Calculated properties

Task: estimate the r²SCAN with a full core hole result for an O atom (neighbours Zn at 1.98 Å (which has 4 O), Zn at 2.10 Å (4 O), In at 2.11 Å (5 O), In at 2.15 Å (5 O)) in amorphous In-Zn oxide (In:Zn = 1:2) (defect-free, quenched sample 6, 1 eV broadening, energy scale calibrated to ZnO's measured peak) (remark: not checked against measurements; a learned potential made the glass).
Answer: peak cross-section of the O K-edge absorption (1st of 2 peaks) 1.04 Mb and peak cross-section of the O K-edge absorption (2nd of 2 peaks) 0.73 Mb

Q: What does LAK with a full core hole on r²SCAN geometries give for an O atom (neighbours Ga at 1.82 Å (which has 3 O), Ga at 1.89 Å (4 O), Zn at 1.93 Å (3 O); 2.92 Å from the defect) at an O vacancy (charge +2; the missing O was bonded to 2 Ga and 2 Zn; nearest metals Ga at 2.5 Å, Zn at 2.6 Å, Zn at 3.0 Å, Ga at 3.1 Å and Zn at 3.1 Å) in non-crystalline Ga-Zn oxide of metal composition Ga:Zn = 1:1 (broadening = 1 eV, energy calibrated to expt. ZnO peak) (remark: not checked against measurements; a learned potential made the glass)?
A: The peak cross-section of the O K-edge absorption (1st of 3 peaks) is 1.29 Mb, the peak cross-section of the O K-edge absorption (2nd of 3 peaks) is 0.75 Mb and the peak cross-section of the O K-edge absorption (3rd of 3 peaks) is 0.41 Mb.

Task: estimate the r²SCAN with half a core hole result for an O atom (neighbours Ga at 1.86 Å (which has 4 O), Zn at 1.92 Å (4 O), In at 2.09 Å (6 O)) in a-InGaZnO (In:Ga:Zn = 1:1:4) (non-defective cell, melt-quench realization 5, spectrum broadened by 1 eV, photon energies calibrated using the experimental ZnO peak) (remark: not checked against measurements; a learned potential made the glass).
Answer: peak cross-section of the O K-edge absorption (1st of 2 peaks) 0.78 Mb and peak cross-section of the O K-edge absorption (2nd of 2 peaks) 1.48 Mb

Task: estimate the r²SCAN with half a core hole result for an O atom (neighbours Ga at 1.87 Å (which has 4 O), Zn at 1.96 Å (4 O), Zn at 2.03 Å (4 O), Zn at 2.12 Å (4 O); 2.69 Å from the defect) at an O vacancy (charge +2; the missing O was bonded to 1 Ga and 2 Zn; nearest metals Zn at 2.3 Å, Zn at 2.6 Å, Ga at 2.9 Å, Zn at 3.1 Å and Zn at 3.1 Å) in amorphous Ga-Zn oxide (Ga:Zn = 1:2) (1 eV broadening, energy scale calibrated to ZnO's measured peak) (remark: not checked against measurements; a learned potential made the glass).
Answer: peak cross-section of the O K-edge absorption (the only peak) 1.52 Mb

Q: What does LAK with a full core hole on r²SCAN geometries give for an O atom (neighbours Ga at 1.85 Å (which has 4 O), Zn at 1.93 Å (4 O), Zn at 2.03 Å (4 O)) in a-InGaZnO (In:Ga:Zn = 1:3:6) (non-defective cell, melt-quench realization 8, spectrum broadened by 1 eV, photon energies calibrated using the experimental ZnO peak) (remark: not checked against measurements; a learned potential made the glass)?
A: The peak cross-section of the O K-edge absorption (1st of 3 peaks) is 1.02 Mb, the peak cross-section of the O K-edge absorption (2nd of 3 peaks) is 0.81 Mb and the peak cross-section of the O K-edge absorption (3rd of 3 peaks) is 0.45 Mb.

Task: estimate the r²SCAN with half a core hole result for an O atom (of a hydroxyl; neighbours Ga at 1.87 Å (which has 4 O), Ga at 2.15 Å (5 O), In at 2.34 Å (6 O); H at 0.995 Å; 1.0 Å from the defect) at interstitial H (charge +1; as a hydroxyl; nearest metals Ga at 2.2 Å, Zn at 2.4 Å, Ga at 2.7 Å, In at 2.8 Å and In at 2.9 Å) in a-InGaZnO (In:Ga:Zn = 1:4:1) (broadening = 1 eV, energy calibrated to expt. ZnO peak) (remark: not checked against measurements; a learned potential made the glass).
Answer: peak cross-section of the O K-edge absorption (1st of 4 peaks) 0.99 Mb, peak cross-section of the O K-edge absorption (2nd of 4 peaks) 1.21 Mb, peak cross-section of the O K-edge absorption (3rd of 4 peaks) 1.20 Mb and peak cross-section of the O K-edge absorption (4th of 4 peaks) 0.70 Mb

Q: What does r²SCAN with half a core hole give for an O atom (neighbours Zn at 1.89 Å (which has 4 O), Zn at 1.94 Å (4 O), In at 2.19 Å (6 O), In at 2.21 Å (5 O)) in a-InGaZnO4 at a low density of 5.53 g/cm³ (non-defective cell, melt-quench realization 5, spectrum broadened by 1 eV, photon energies calibrated using the experimental ZnO peak) (remark: not checked against measurements; a learned potential made the glass)?
A: The peak cross-section of the O K-edge absorption (1st of 3 peaks) is 0.84 Mb, the peak cross-section of the O K-edge absorption (2nd of 3 peaks) is 0.98 Mb and the peak cross-section of the O K-edge absorption (3rd of 3 peaks) is 0.79 Mb.

Task: estimate the r²SCAN with half a core hole result for an O atom (neighbours In at 2.16 Å (which has 6 O), In at 2.19 Å (6 O), In at 2.20 Å (6 O), In at 2.39 Å (5 O)) in non-crystalline In-Zn oxide of metal composition In:Zn = 2:1 (non-defective cell, melt-quench realization 5, spectrum broadened by 1 eV, photon energies calibrated using the experimental ZnO peak) (remark: not checked against measurements; a learned potential made the glass).
Answer: peak cross-section of the O K-edge absorption (1st of 3 peaks) 0.93 Mb, peak cross-section of the O K-edge absorption (2nd of 3 peaks) 0.90 Mb and peak cross-section of the O K-edge absorption (3rd of 3 peaks) 0.92 Mb